Simulation summary

low-cristobalite SiO2(101) (NH2 coverage: 4.9 nm⁻²), band of the Si-N stretch of NH2 bonded to Si (one mode per cell) at the reacting site before the step N-H* + SiMe3(NMe2) → N-SiMe3* + HNMe2, 1.6 nm² cell | rev-vdW-DF2 (remark: such values missed their lab check in r2SCAN+rVV10; one of several forms of this termination) | harmonic wavenumber 860 cm-1